Computed values

Compound  Symmetry  Functional  Result
C3H2N2Cl12  No. 1  r2SCAN+D4  D_calc 1.86 g cm⁻³
Li3CrO4  Pmn21  DFT (r2SCAN)  D_calc 2.74 g cm⁻³; energy relative to competing phases -44 meV per atom; cohesion energy 4.65 eV/atom
Na4Cu2S3  No. 12  DFT (r2SCAN)  D_calc 2.54 g cm⁻³; energy relative to competing phases 44 meV per atom; cohesion energy 3.25 eV/atom
NbSeBr  No. 11  r2SCAN+rVV10  D_calc 5.90 g cm⁻³; energy relative to competing phases 29 meV per atom; cohesion energy 4.73 eV/atom; D(EF) 0.36 per eV per atom